DFT results

When manganese at the silicon position (Mn_Si) in CoSi2 (cobalt disilicide) in #225 is calculated with RPBE (remark: it's magnetic in only some functionals), the m_loc(Mn defect), sign relative to the total moment of the cell is 2.24 Bohr magnetons.
When manganese at the nickel position (Mn_Ni) in NiAl (nickel monoaluminide) in #221 is calculated with RPBE (remark: it's magnetic in only some functionals), the m_loc(Mn defect), sign relative to the total moment of the cell is 2.46 Bohr magnetons.
When manganese at the scandium position (Mn_Sc) in Al3Sc (scandium trialuminide) in #221 is calculated with DFT (PBEsol), the m_loc(Mn defect), sign relative to the total moment of the cell is 2.85 Bohr magnetons.